Simulation summary

bare TiN(100) slab, reaction RuO4 → RuO3* + O* at a full inhibitor layer of N,N-dimethylaniline (bound by PhNMe2 → C8H10N* + ½ H2; 2.2 per nm²), less one molecule per cell,, 1.78 nm² cell, gas at 10 Pa; transition-state theory on optB88-vdW//r²SCAN+rVV10 (remark: not checked against measurements; from a constrained structure, not a true saddle; its electronic state is in doubt; with estimated vibrations); log10 of the reaction probability per collision (250 °C) 0.0
low-density amorphous InGaZnO$_4$ (4.75 g/cm³), metal with a share of the trapped electrons at an O vacancy holding one H (charge -1; with two electrons trapped on metals); HSE06 on r²SCAN geometries (remark: such values missed their lab check, which had only other elements; a learned potential made the glass; some sites may ionize in a larger cell; some sites aren't minima in HSE06; some sites include a lasting rearrangement of the glass; most sites are probably less stable than at charge +1); size of the quadrupole coupling C_Q of ¹¹⁵In (mean over 26 sites where that is In) 302 MHz; size of the quadrupole coupling C_Q of ¹¹⁵In (lowest of 26 sites where that is In) 119 MHz; size of the quadrupole coupling C_Q of ¹¹⁵In (highest of 26 sites where that is In) 464 MHz; scatter (1σ) of the size of the quadrupole coupling C_Q of ¹¹⁵In (over 26 sites where that is In) 98 MHz; size of the quadrupole coupling C_Q of ¹¹⁵In (mean over the 5 sites where it's bonded to 2 O) 375 MHz; size of the quadrupole coupling C_Q of ¹¹⁵In (mean over the 9 sites where it's bonded to 3 O) 341 MHz
amorphous SiO$_2$ with 4.1 OH/nm², reaction O-H* + Ru(tmm)(CO)3 → O-Ru(CO)3(tmm·H)* (Ru(tmm)(CO)3 = tricarbonyl(trimethylenemethane)ruthenium) at a full inhibitor layer of (dimethylamino)trimethylsilane (bound by SiMe3(NMe2) + H* → SiC3H9* + C2H7N; 2.8 per nm²), less one molecule per cell,, 1.45 nm² cell, gas at 10 Pa; transition-state theory on ωB97M-V//r²SCAN+rVV10 (remark: not checked against measurements; one patch of a glass that a learned potential made; the slab has a lower form; with estimated vibrations); Arrhenius activation energy of the reaction from the adsorbed state (250 °C) 1.60 eV; log10 of the rate constant of the reaction from the adsorbed state in s⁻¹ (250 °C) -3.5; log10 of the reverse rate constant in s⁻¹ (250 °C) 0.9; log10 of the forward rate per site in s⁻¹, ignoring the reverse reaction (250 °C) -11.0
reaction RuO(cymene)* → Ru(cymene)* + O* on Ru(0001), cymene: p-cymene; harmonic transition-state theory on r²SCAN+rVV10//rev-vdW-DF2 (remark: the same calculation in rev-vdW-DF2 missed its lab check on barriers); log10 of the forward rate constant in s⁻¹ (200 °C) 11.2; log10 of the forward rate constant in s⁻¹ (300 °C) 11.5; log10 of the forward rate constant in s⁻¹ (400 °C) 11.7; log10 of the backward rate constant in s⁻¹ (300 °C, per site at unit coverages) 6.1
the gas-phase protolysis Ir(acac)(CO)2 + HCl → IrCl(CO)2 + Hacac, Hacac: acetylacetone (enol), acac: acetylacetonate; transition-state theory with Eckart tunneling on PBE0-D3(BJ)//ωB97X-D3(BJ) (remark: the same calculation in ωB97M-V missed its lab check on rates); log10 of the rate constant in cm³ molecule⁻¹ s⁻¹ (100 °C, high-pressure limit) -22.4; log10 of the rate constant in cm³ molecule⁻¹ s⁻¹ (200 °C, high-pressure limit) -20.5; log10 of the rate constant in cm³ molecule⁻¹ s⁻¹ (300 °C, high-pressure limit) -19.1; log10 of the rate constant in cm³ molecule⁻¹ s⁻¹ (400 °C, high-pressure limit) -18.2
amorphous Al2O3 on amorphous InGaZnO4, O atom (bonded to 3 Al at 1.73 to 1.94 Å; 2.5 Å from the defect's centre; 5.1 Å into the amorphous Al2O3 from the interface) at an O vacancy (charge +2; 5.1 Å into the amorphous Al2O3 from the interface) in a stack; PBEsol ΔSCF on HSE06 geometries (remark: atoms' shifts narrowly missed their lab check; one small model of the interface; includes a wider rearrangement of the stack); core-level O 1s binding-energy shift (relative to the same atom without the defect) 0.92 eV; initial-state part of the O 1s shift (relative to the same atom without the defect) 1.04 eV; final-state (screening) part of the O 1s shift (relative to the same atom without the defect) -0.12 eV
p(2×2) asymmetric-dimer reconstruction of clean Si(100), surface Si atom (bonded to 3 Si, and to S of the adsorbate; 0.5 Å below the adsorbate-free surface's top heavy atom) beside intact adsorbed MeSH, coverage 0.85 per nm²; r²SCAN on r²SCAN+rVV10 geometries (remark: at best metastable, as a reacted form is lower); Bader charge of Si (ground state) 0.06 e; Bader charge of Si (with the core hole, counting its charge) -0.78 e
α-Al$_2$O$_3$ (0001) (hydroxylated, bridging OH: 15.3 nm⁻²), surface O atom (bonded to 2 Al, and to Al of the adsorbate; accepting an H bond from O; level with the adsorbate-free surface's top heavy atom) beside the adsorbed product of the step O-AlMe2* + O3 → O-AlMe(CH2-OOOH)* (earlier: AlMe3 monomer binds at O-H and loses Me as CH4), coverage 0.73 per nm²; PBEsol ΔSCF on r²SCAN+rVV10 geometries (remark: its lab check passed, but had no case like this; the product may have lower forms); core-level O 1s binding energy (from the vacuum level of the adsorbate-free surface, calibrated to one measured line) 534.03 eV; core-level O 1s binding-energy shift (relative to the substrate's own line) -0.31 eV
pristine W(110), reaction Ru(dmpd)2 → C14H21Ru* + H* (by C-H scission; Ru(dmpd)2 = bis(2,4-dimethylpentadienyl)ruthenium), 1.13 nm² cell; RPBE//r²SCAN+rVV10 (remark: r2SCAN+rVV10 missed its lab check on barriers; crowded by its periodic images); transition-state energy (relative to the separated reactants) -0.72 eV
TiCl$_4$ on the SrO-terminated, hydroxylated tetragonal SrTiO$_3$(001) surface (3.3 nm⁻² OH bridging two Sr atoms, 3.3 nm⁻² lattice OH), coverage 0.83 per nm², intact; RPBE-D3//r²SCAN+rVV10 (remark: not checked against measurements; the real surface's reconstruction is left out; the surface is metastable, as it has a lower form; a bond of the surface opens); adsorption energy (negative if bound) -2.99 eV
free-standing (001) slab of polar orthorhombic (Pca21) HfO$_2$ with 6 cation layers, polar axis c, with 2 HCl taken up on each face per 26 Å² cell, faces named by its polarization as cut; r²SCAN on r²SCAN+rVV10 geometries (remark: not checked against measurements); energy of the crystal that it was cut from relative to the bulk monoclinic (P21/c) phase 61.7 meV per cation
reaction MoH2(Cp)* → MoH2* + (Cp)* on Mo(321); rev-vdW-DF2 (remark: this method missed its lab check; the barrier may be far too high, as the path may not begin at the reactant's lowest pose; DFT didn't follow the whole path); activation barrier from the adsorbed reactant 1.35 eV